Computed values

triclinic C₂₀H₈F₆O₆ in P-1 / r2SCAN+rVV10 shifted to the HSE06 gap / 589 nm refractive index for polarization 36° off the c-axis: 1.50 / RI at 589 nm (vibration direction 27° from b): 1.69 / n(589 nm) at 50° from the a axis: 2.05
trigonal NiAgCsCl₆ in P312 / r2SCAN+U+rVV10 shifted to the HSE06 gap / refractive index at 589 nm (E ⊥ c): 2.56 / refractive index n in the crystallographic c direction at λ = 589 nm: 1.43
orthorhombic RuGd₃O₇ in Cmcm / r2SCAN shifted to the HSE06 gap / refractive index for 589 nm light polarised parallel to the a-axis: 2.54 / n_b(589 nm): 2.48 / refractive index n in the crystallographic c direction at λ = 589 nm: 2.47
monoclinic Sn₂CaRb₂S₄ in C2/m / r2SCAN+rVV10 shifted to the HSE06 gap / n(589 nm) at 26° from the a axis: 2.34 / 589 nm refractive index for polarization 54° off the c-axis: 2.45 / n_b(589 nm): 3.75
hexagonal Sr₃Te₂O₉ in P6₃/mmc / r2SCAN shifted to the HSE06 gap / refractive index at 589 nm (E ⊥ c): 1.89 / refractive index n in the crystallographic c direction at λ = 589 nm: 1.87
orthorhombic SnScTlS₃ in Cmcm / r2SCAN+rVV10 shifted to the HSE06 gap / refractive index for 589 nm light polarised parallel to the a-axis: 3.24 / n_b(589 nm): 3.23 / refractive index n in the crystallographic c direction at λ = 589 nm: 3.25
Li5BiS4 in Immm / r2SCAN shifted to the HSE06 gap / refractive index for 589 nm light polarised parallel to the a-axis: 2.65 / n_b(589 nm): 2.68 / refractive index n in the crystallographic c direction at λ = 589 nm: 2.58
Ca2I3Cl in C2/m / r2SCAN+rVV10 shifted to the HSE06 gap / refractive index n for 589 nm light polarised nearly normal to the b–c plane: 1.89 / 589 nm refractive index for polarization 6° off the c-axis: 1.91 / n_b(589 nm): 1.91
trigonal Cs₂PuP₂O₈ in P-3m1 / r2SCAN shifted to the HSE06 gap / refractive index at 589 nm (E ⊥ c): 1.68 / refractive index n in the crystallographic c direction at λ = 589 nm: 1.64
monoclinic C₁₇H₁₇NO₃ in P2₁/m / r2SCAN+rVV10 shifted to the HSE06 gap / n_b(589 nm): 1.55 / n(589 nm) at 22° from the a axis: 2.00 / 589 nm refractive index for polarization 42° off the c-axis: 2.16
orthorhombic AgLa₂SbS₅ in Cmc2₁ / r2SCAN shifted to the HSE06 gap / refractive index for 589 nm light polarised parallel to the a-axis: 3.32 / n_b(589 nm): 3.06 / refractive index n in the crystallographic c direction at λ = 589 nm: 3.15
orthorhombic HgSrBaSb₂ in Cmc2₁ / r2SCAN shifted to the HSE06 gap+SOC / refractive index for 589 nm light polarised parallel to the a-axis: 4.47 / n_b(589 nm): 4.28 / refractive index n in the crystallographic c direction at λ = 589 nm: 4.37
triclinic C₂₄H₃₂Lu₂O₂₂ in P-1 / r2SCAN+rVV10 shifted to the HSE06 gap / n(589 nm) at 31° from the a axis: 1.59 / RI at 589 nm (vibration direction 29° from b): 1.77 / 589 nm refractive index for polarization 21° off the c-axis: 1.92
monoclinic Tc₂KO₂F₉ in P2/c / r2SCAN+rVV10 shifted to the HSE06 gap / n(589 nm) at 9° from the a axis: 1.73 / n_b(589 nm): 1.76 / refractive index (589 nm, nearly ⊥ ab plane): 1.87
monoclinic C₇H₅CaNO₅ in P2₁/c / r2SCAN+rVV10 shifted to the HSE06 gap / refractive index (589 nm, nearly ⊥ ab plane): 1.64 / n_b(589 nm): 1.69 / n(589 nm) at 4° from the a axis: 1.80
hexagonal NbTaSe₄ in P-6m2 / r2SCAN+rVV10 shifted to the HSE06 gap / refractive index at 589 nm (E ⊥ c): 3.10 / refractive index n in the crystallographic c direction at λ = 589 nm: 2.59